DFT results

Task: estimate the r2SCAN+rVV10 result for TlBeCrTe3 (P21/m, #11).
Answer: electron effective mass me* along the b direction 1.3 m0, me* at 2° from c 2.6 m0 and me* (2° from a*) 5.9 m0